Calculated properties

r2SCAN-D4//rev-vdW-DF2 predicts that solid Gd(bipy)(S2CNEt2)3 (molecular crystal, space group P21/c, 4 formula units per primitive cell) (remark: the same calculation in rev-vdW-DF2 missed its lab check on differences between like compounds) has a ΔE_sub (static, no vibrations) of 245.9 kJ mol⁻¹, a heat of sublimation at 298 K (approximated as static energy − 2RT) of 241.0 kJ mol⁻¹ and a static sublimation energy (D4 dispersion term only) of 140.2 kJ mol⁻¹.
rev-vdW-DF2 predicts that the sublimation Nb2(OiPr)8(OMe)2(s) → Nb2(OiPr)8(OMe)2(g) (molecular crystal, space group P-1, 1 formula unit per primitive cell, hypothetical packing copied from the Ta analogue) (remark: this method missed its lab check on differences between like compounds; this functional's sublimation energies depend on the pseudopotentials) has a ΔE_sub (static, no vibrations) of 152.2 kJ mol⁻¹, an enthalpy of sublimation at 298 K of 149.9 kJ mol⁻¹, a cohesive energy of the crystal relative to unrelaxed molecules of 159.8 kJ mol⁻¹ and a conformational energy change from the in-crystal to the relaxed gas-phase geometry of -7.6 kJ mol⁻¹.